Calculations on bcc In with LDA (VWN)+SOC yield a N(E) within ~0.2 eV of E_F of 0.466 states/eV per atom and a mean Fermi velocity ⟨v_F⟩ of 14.61 10⁵ m/s.
Calculations on ScGe₂InTe₅ (P3m1, no. 156) with r2SCAN (remark: doubtful) yield a N(E) within ~0.2 eV of E_F of 0.109 states/eV per atom.
Calculations on a two-dimensional (2D) nanosheet of SnTe₅ with PBEsol yield a N(E) within ~0.2 eV of E_F of 0.459 states/eV per atom.
Calculations on ordered Zr₀.₂₅Hf₀.₇₅Si (Pm, no. 6) ((001) in-plane biaxial strain of +2.4%) with PBE yield a N(E) within ~0.2 eV of E_F of 0.243 states/eV per atom, an E_strain of 16.20 meV per atom and a half-trace of the in-plane stress tensor (compression negative) of 6.043 GPa.